HSE06 on r2SCAN+rVV10 geometries predicts that HfO₂ in the polar orthorhombic Pca2_1 phase ((001) thin film, +2% epitaxial strain, lowest unconstrained path found for ferroelectric switching of 32 f.u.) (remark: not checked against measurements; the path passes a structure below both polar states; its saddle is one of uniform reversal) has a polarization reversal barrier of 16.4 meV per formula unit. DFT (r2SCAN) predicts that wurtzite AlN alloyed with Y at 41.7% of the cation sites (cell and ions relaxed to zero stress, one Al₂₈Y₂₀N₄₈ SQS cell, single ferroelectric domain) (remark: the same calculation in r2SCAN+rVV10 missed its lab check) has a piezoelectric modulus d33 of 24.6 pm/V, a piezoelectric modulus d31 of -10.7 pm/V, a piezoelectric modulus d15 of -5.5 pm/V and a substrate-clamped piezoelectric response d33,f along c of 11.48 pm/V. rev-vdW-DF2 predicts that Mo((CH₃)₃CN)Cl₂(ads) → MoCl₂(ads) + (CH₃)₃CN(ads) on Mo(110) (remark: this method puts whole depositions too far uphill; a bond is so stretched that an adsorbate may be little more than its pieces) has a reaction energy for separately adsorbed reactants and products of -0.88 eV. harmonic transition-state theory on r2SCAN+rVV10//rev-vdW-DF2 gives the conversion of adsorbed CCHCHC and adsorbed oxygen into adsorbed CCHCC and adsorbed OH on Co(0001) (remark: the same calculation in rev-vdW-DF2 missed its lab check on barriers; its magnetic state may differ from rev-vdW-DF2's) a log10 of the forward rate constant in site⁻¹ s⁻¹ at 200 °C and unit coverages of -2.3, a log10 of the forward rate constant in site⁻¹ s⁻¹ at 300 °C and unit coverages of 0.4, a log10 of the forward rate constant in site⁻¹ s⁻¹ at 400 °C and unit coverages of 2.4 and a common logarithm of the rate constant of the back reaction in s⁻¹ per site, at 300 °C and unit coverages of 0.6. r2SCAN+rVV10//rev-vdW-DF2 predicts that Sc(acac)3 adsorbed on Al/Sc-terminated Al3Sc(111) (acac: acetylacetonate) (remark: the same calculation in rev-vdW-DF2 missed its lab check on binding energies) has an adsorption Gibbs free energy ΔG_ads(T, p) at T = 200 °C and p = 10 Pa, harmonic approximation of -1.36 eV, an adsorption Gibbs free energy ΔG_ads(T, p) at T = 300 °C and p = 10 Pa, harmonic approximation of -0.98 eV and an adsorption Gibbs free energy ΔG_ads(T, p) at T = 400 °C and p = 10 Pa, harmonic approximation of -0.60 eV. hybrid DFT (HSE06) gives interstitial N in B4C [Cm] (remark: a lower state may be missing; this method missed its lab check on levels) a PL FWHM (300 K, electron capture, initial charge 0) of 0.37 eV. G₀W₀@r2SCAN + r2SCAN+rVV10 relaxation energies gives an Er-on-W substitution in tungstenite (tungsten disulfide) [P6₃/mmc, #194] (remark: the carriers may be the host's own; a doubtful quasiparticle; not converged with the cell's size; not checked against measurements; 4f levels left out) a (0/-) charge transition level above the VBM of 0.18 eV. transition-state theory on rev-vdW-DF2//r2SCAN+rVV10 gives the reaction Ru(EtCp)* + H2 → RuH(EtCp)* + H* (with that H on an atom that held the fragment) on amorphous TiO2 with 4.1 OH per nm², carrying the product of O-H* + Ru(EtCp)2 → O-Ru(EtCp)* + EtCpH (1.46 nm² cell, gas at 10 Pa) (remark: not checked against measurements; includes a rearrangement of the surface; one patch of a glass that a learned potential made; the adsorbed molecule has a nearly broken bond; the product can fall back, so it assumes a further step that takes 1 s) a log10 of net reaction events per site per second at 150 °C, disregarding competing reactions of -6.3, a log10 of net reaction events per site per second at 250 °C, disregarding competing reactions of -7.1, a log10 of net reaction events per site per second at 350 °C, disregarding competing reactions of -7.6 and a log10 of net reaction events per site per second at 450 °C, disregarding competing reactions of -8.1. a collision-limit estimate on PBE0-D3(BJ) gives the gas-phase reaction WF5(NEt2) → WF5 + NEt2 (remark: not checked against measurements) an upper limit of log10 k∞ (k∞ in s⁻¹) at 200 °C of -11.6, an upper limit of log10 k∞ (k∞ in s⁻¹) at 300 °C of -6.0 and an upper limit of log10 k∞ (k∞ in s⁻¹) at 400 °C of -2.0. DFT (r2SCAN) gives the Σ3 (55-1)/(117)[1-10] asymmetric tilt grain boundary in fcc Cu (remark: this method missed its lab check) a GB energy of 0.557 J m-2 and an interface excess volume per area of 0.14 Å. transition-state theory on optB88-vdW//r2SCAN+rVV10 predicts that the reaction Ge-H* + PH3 → Ge-PH2* + H2 on Ge(100)-(2×1), with one H on each dimer atom (1.28 nm² cell, gas at 10 Pa) (remark: r2SCAN+rVV10 missed its lab check on sticking probabilities; with estimated vibrations) has a log10 of net reaction events per site per second at 150 °C, disregarding competing reactions of -18.3, a log10 of net reaction events per site per second at 250 °C, disregarding competing reactions of -14.5, a log10 of net reaction events per site per second at 350 °C, disregarding competing reactions of -11.9 and a log10 of net reaction events per site per second at 450 °C, disregarding competing reactions of -10.0. rev-vdW-DF2 predicts that the reaction CH3CH* → CH3C* + H* on Ni-terminated δ-Ni2Si(100) (axes b < a < c) (remark: this method missed its lab check) has an energy barrier for the surface reaction from the adsorbed initial state of 0.75 eV. hybrid DFT (HSE06) gives a P-on-Si substitution in β-silicon nitride (0 charge state, S = 1/2, symmetry close to C1) (remark: this charge is never the stable one) an integrated spin density summed over all N sites of 0.37 electrons, an integrated spin density summed over all P sites of 0.38 electrons and an integrated spin density summed over all Si sites of 0.25 electrons. DFT-PBEsol predicts that the band of the Al-N stretch of NH2 bonded to Al (mixed with the rock of NH2 bonded to Al; motion of the slab's own bonds; the higher in wavenumber of 2 such; one mode per cell) at the reacting site before the step N-H* + MoO2Cl2 → N-MoO2Cl* + HCl on (101̄0) face of AlN whose topmost Al atoms each carry one NH₂ and whose topmost N atoms each carry one H (computational cell 0.9 nm² in area) has an average length of the stretching bonds of 1.843 Å. DFT (r2SCAN) predicts that a single N-for-O substitution in an amorphous oxide with cation composition In:Ga:Zn = 5:1:3 (O site, original bond lengths Zn–O 1.99 Å, In–O 2.08 Å, Zn–O 2.12 Å, In–O 2.19 Å) (remark: a learned potential made the glass; not checked against measurements, and a related check on crystals missed; a single hole may be bound too weakly; one site in one model; may include the glass's own relaxation) has a (+/0) charge transition level below the CBM of 0.43 eV, a (0/-) charge transition level below the CBM of 0.23 eV, a (+/0) charge transition level above the VBM of 0.65 eV and a (0/-) charge transition level above the VBM of 0.84 eV. r2SCAN+rVV10//rev-vdW-DF2 predicts that Rh(Me-amd)(CO)2 adsorbed on Rh(111) precovered with 23.5 B per nm² (1.57 nm² cell, Me-amd: N,N'-dimethylacetamidinate) (remark: the same calculation in rev-vdW-DF2 missed its lab check on clean surfaces; the surface itself rearranges; an adsorbed state may be short-lived; the layer has a lower arrangement that the search missed; the search may have missed a lower arrangement of the layer; the slab's lower magnetic state isn't used; it binds differently on the clean surface) has a ΔE_ads relative to the clean surface (positive = weaker adsorption) of 1.13 eV.